Computed values

Q: What does DD-PBE0 give for an In atom occupying a Zn lattice site (InZn) in wurtzite-stannite CZSiS (1 in 4)?
A: The calculated maximum bandgap in the neighbourhood of the Fermi energy is 0.811 eV, the calculated HOMO-LUMO gap is 0.672 eV, the total magnetic moment per cell is 1 μB and the highest spin moment of any atom is 0.251 μB.
Experiment gives undoped Cu2ZnSiS4 (wurtz-stannite, Pmn21) a band gap of 2.97 eV (300 K, indirect).

Task: estimate the HSE06 hybrid DFT result for monoclinic Ag1 Cd3 Pt1 in #8.
Answer: ΔHf -0.2 eV/atom

Q: What does HSE06 hybrid DFT give for orthorhombic Pd1 Zn5(010) in #65 (11.5 Å film) (remark: doubtful: it includes the strain energy of another functional's geometry)?
A: The surface energy γ is 1.1 J/m^2.

Q: What does DFT (PBEsol) give for Er at the In position in trigonal InSb (indium antimonide) in P3m1 (1 out of 18)?
A: The unit cell dimension a is 4.618 Å, the lattice parameter c is 7.596 Å, the mean dopant-site bond length (CN = 4) is 2.971 Å and the change in cell volume per atom is 1.077 %.

Q: What does rev-vdW-DF2 give for orthorhombic Al6 Cu3 Ni1 in #38 (remark: doubtful: it includes the strain energy of another functional's geometry)?
A: The ΔHf is -0.2 eV/atom.

Q: What does PET-OMat-S (machine-learned potential) give for Ti4Tl3InSn4 in Cm?
A: The Debye temperature from elastic wave velocities is 180.6 K.

Task: estimate the DFT (PBEsol) result for a (110)-oriented film of Ag1 Mg3 Sr4 (about 11 Å thick (on the ordered crystal's own axes), with Ba for the outermost Sr).
Answer: near-Fermi-level density of states (DOS, window half-width ≈ 0.2 eV) 1.020 states/eV per atom

Q: What does DFT (PBEsol) give for the (110) surface of CuAsO4 in I41md (9.0 Å film)?
A: The ionization potential (IP) is 7.6 eV.

Task: estimate the r2SCAN meta-GGA result for a neutral Sc vacancy (site 2 of 2) in YScO3 in R3 (30-atom cell, from the pure elements).
Answer: defect formation enthalpy ΔHf 13.4 eV

Q: What does OFR2 give for orthorhombic Ag1 As1 Cu2 S2 Se2 in #42 (remark: doubtful: it includes the strain energy of another functional's geometry)?
A: The mixing energy relative to AgCu2AsS4 and AgCu2AsSe4 in the I-42m structure is 5.473 meV atom⁻¹.

Q: What does DFT-LDA give for orthorhombic Hf2 O8 Ti1 W1(100) in #44 (10.0 Å film)?
A: The net magnetization is 0.0 Bohr magnetons per atom.

Q: What does WC give for the (001) surface of TiO2 in Pnma (13.6 Å film)?
A: The electron affinity χ is 4.1 eV.
Measurements on TiO2 (rutile, P42/mnm) find an electron affinity of 3.9 eV (approximate).

Task: estimate the r2SCAN meta-GGA result for a neutral S vacancy (VS) (site 2 of 2) in a sheet of Pt3 S4 Se1 Te1 (36-atom cell) (remark: doubtful).
Answer: electron affinity χ 4.4 eV

Q: What does rSCAN give for rhombohedral Sb in R-3m (remark: doubtful)?
A: The near-Fermi-level density of states (DOS, window half-width ≈ 0.4 eV) is 0.130 states/eV per atom.

Task: estimate the HSE06 hybrid DFT result for a neutral Cu antisite on the Te site (CuTe) in orthorhombic Cu2 Rb2 S1 Te1 in #38 (36-atom cell, from the pure elements) (remark: doubtful: it includes the strain energy of another functional's geometry).
Answer: defect formation enthalpy ΔHf 4.1 eV

Task: estimate the N12 result for a H atom occupying an O lattice site (HO) (site 7 of 7) in monoclinic Mo2 O9 Zn3 in #11 (1 in 18).
Answer: total magnetic moment per cell 1.001 μB and highest spin moment of any atom 0.699 μB

Task: estimate the r²SCAN-L result for SrCuBi in P4/nmm.
Answer: near-Fermi-level density of states (DOS, window half-width ≈ 0.4 eV) 0.145 states/eV per atom

Q: What does DFT (PBEsol) give for a neutral N vacancy (site 2 of 3) in Zr7CN6 in C2/m (42-atom cell, from the pure elements)?
A: The defect formation enthalpy ΔHf is 3.2 eV.

Task: estimate the DFT (PBEsol) result for a neutral Sr vacancy (VSr) (8-fold site) in orthorhombic Ga2 Sn1 Sr5 in #69 (32-atom cell).
Answer: near-Fermi-level density of states (DOS, window half-width ≈ 0.4 eV) 0.782 states/eV per atom

Task: estimate the HSE06+D3 result for a sheet of VTe2H in R3m (3 layers).
Answer: cleavage energy Ecl 0.4 J/m^2

Q: What does r2SCAN meta-GGA give for tetragonal Al5 Ni4 Ru1(101) in #123 (11.4 Å film)?
A: The surface energy γ is 2.6 J/m^2.

Q: What does DFT-LDA give for a Ge atom occupying a Si lattice site (GeSi) (site 2 of 3) in trigonal Co1 Si4 in #152 (1 in 24) (remark: doubtful: it includes the strain energy of another functional's geometry)?
A: The substitution energy E_sub is 0.3 eV.

Q: What does MEAM (force field) give for orthorhombic Cu1 Pt2(001) in #62 (8.1 Å film)?
A: The surface energy γ is 1.7 J/m^2.

Q: What does DFT (PBEsol) give for tetragonal As1 Ga5 P4 in #119?
A: The transverse acoustic velocity vT in polycrystalline form is 3.399 km s⁻¹ and the Debye temperature from elastic wave velocities is 409.6 K.